First-principles data

Formula; System; Method; Remark; Result
Ru(0001) (clean surface); "tricarbonyl(trimethylenemethane)ruthenium adsorbed on a full inhibitor layer of FC6H4NH2 (bound by FC6H4NH2 → C6H5NF* + ½ H2; 2.5 per nm²), less one molecule per cell,, 1.57 nm² cell"; transition-state theory on r2SCAN+rVV10; "not checked against measurements; it binds more strongly between the inhibitors; with estimated vibrations"; "Arrhenius activation energy E_a,des for desorption of the intact molecule, T = 250 °C 0.59 eV; base-10 logarithm of the Arrhenius A factor for non-dissociative desorption in s⁻¹ at 250 °C 18.2; log10 of the rate constant for non-dissociative desorption in s⁻¹ at 150 °C 11.2; log10 of the rate constant for non-dissociative desorption in s⁻¹ at 250 °C 12.5"
amorphous HfO2 with 6.7 OH per nm²; "tetrakis(dimethylamido)hafnium adsorbed on a full inhibitor layer of phenylphosphonic acid (bound by PhPO3H2 + OH* → PC6H5O3* + H* + H2O; 3.3 per nm²), 1.19 nm² cell"; transition-state theory on r2SCAN+rVV10; "not checked against measurements; one patch of a glass that a learned potential made; with estimated vibrations"; "Arrhenius activation energy E_a,des for desorption of the intact molecule, T = 250 °C 0.90 eV; base-10 logarithm of the Arrhenius A factor for non-dissociative desorption in s⁻¹ at 250 °C 19.1; log10 of the rate constant for non-dissociative desorption in s⁻¹ at 150 °C 8.3; log10 of the rate constant for non-dissociative desorption in s⁻¹ at 250 °C 10.4; log10 of the rate constant for non-dissociative desorption in s⁻¹ at 350 °C 11.8"
SiOCH model surface of methylated a-SiO2 (2.8 Si-CH3/nm², 1.4 OH/nm²); "bis(cyclopentadienyl)nickel adsorbed on a full inhibitor layer of (dimethylamino)trimethylsilane (bound by SiMe3(NMe2) + H* → SiC3H9* + C2H7N; 0.7 per nm²), 1.45 nm² cell"; transition-state theory on rev-vdW-DF2//r2SCAN+rVV10; "not checked against measurements; one patch of a glass that a learned potential made; the slab may have a lower form; with estimated vibrations"; "Arrhenius activation energy E_a,des for desorption of the intact molecule, T = 250 °C 0.42 eV; log10 of the rate constant for non-dissociative desorption in s⁻¹ at 150 °C 11.2; log10 of the rate constant for non-dissociative desorption in s⁻¹ at 250 °C 12.2; log10 of the rate constant for non-dissociative desorption in s⁻¹ at 350 °C 12.8"
clean TiN(100); "bis(ethylcyclopentadienyl)ruthenium adsorbed on a full inhibitor layer of ethanethiol (bound by EtSH → C2H5S* + ½ H2; 5.0 per nm²), less one molecule per cell,, 1.78 nm² cell"; transition-state theory on optB88-vdW//r2SCAN+rVV10; "not checked against measurements; with estimated vibrations"; "Arrhenius activation energy E_a,des for desorption of the intact molecule, T = 250 °C 1.05 eV; log10 of the rate constant for non-dissociative desorption in s⁻¹ at 150 °C 5.7; log10 of the rate constant for non-dissociative desorption in s⁻¹ at 250 °C 8.1; log10 of the rate constant for non-dissociative desorption in s⁻¹ at 350 °C 9.7"
OH-terminated amorphous Al2O3 (7.2 OH nm⁻²); "trimethylindium adsorbed on a full inhibitor layer of aniline (bound by aniline + OH* → C6H6N* + H2O; 4.5 per nm²), less one molecule per cell,, 1.11 nm² cell"; transition-state theory on HSE06-D3(BJ)//r2SCAN+rVV10; "not checked against measurements; one patch of a glass that a learned potential made; the slab has a lower form; with estimated vibrations"; "Arrhenius activation energy E_a,des for desorption of the intact molecule, T = 250 °C 1.10 eV; log10 of the rate constant for non-dissociative desorption in s⁻¹ at 150 °C 7.4; log10 of the rate constant for non-dissociative desorption in s⁻¹ at 250 °C 9.9; log10 of the rate constant for non-dissociative desorption in s⁻¹ at 350 °C 11.6"
amorphous MoO3 with 4.1 × 10¹⁴ OH/cm² (model of Mo native oxide); "MoCl5 adsorbed on a full inhibitor layer of bis(dimethylamino)dimethylsilane (bound by SiMe2(NMe2)2 + H* → SiC4H12N* + C2H7N; 2.0 per nm²), less one molecule per cell,, 1.46 nm² cell"; transition-state theory on rev-vdW-DF2//r2SCAN+rVV10; "not checked against measurements; it binds more strongly between the inhibitors; one patch of a glass that a learned potential made; rates may be too high at low temperature; with estimated vibrations"; "Arrhenius activation energy E_a,des for desorption of the intact molecule, T = 400 °C 1.18 eV; log10 of the rate constant for non-dissociative desorption in s⁻¹ at 250 °C 6.0; log10 of the rate constant for non-dissociative desorption in s⁻¹ at 400 °C 8.5; log10 of the rate constant for non-dissociative desorption in s⁻¹ at 550 °C 10.1"
bare Cu(111); "tricarbonyl(trimethylenemethane)ruthenium adsorbed on a full inhibitor layer of butyl(dimethylamino)dimethylsilane (bound by SiMe2(nBu)(NMe2) → SiC8H20N* + ½ H2; 1.3 per nm²), 1.48 nm² cell"; transition-state theory on r2SCAN+rVV10; "not checked against measurements; with estimated vibrations"; "Arrhenius activation energy E_a,des for desorption of the intact molecule, T = 250 °C 0.61 eV; base-10 logarithm of the Arrhenius A factor for non-dissociative desorption in s⁻¹ at 250 °C 17.6; log10 of the rate constant for non-dissociative desorption in s⁻¹ at 150 °C 10.3; log10 of the rate constant for non-dissociative desorption in s⁻¹ at 250 °C 11.7; log10 of the rate constant for non-dissociative desorption in s⁻¹ at 350 °C 12.6"
(2×1)-O/W(110) with 1/2 ML of O at 3-fold sites; "MoO2Cl2 adsorbed on a full inhibitor layer of (dimethylamino)trimethylsilane (bound by SiMe3(NMe2) → SiC3H9* + C2H6N*; 1.2 per nm²), 1.70 nm² cell"; transition-state theory on optB88-vdW//r2SCAN+rVV10; "not checked against measurements; with estimated vibrations"; "Arrhenius activation energy E_a,des for desorption of the intact molecule, T = 400 °C 1.77 eV; log10 of the rate constant for non-dissociative desorption in s⁻¹ at 250 °C 1.2; log10 of the rate constant for non-dissociative desorption in s⁻¹ at 400 °C 5.0; log10 of the rate constant for non-dissociative desorption in s⁻¹ at 550 °C 7.4"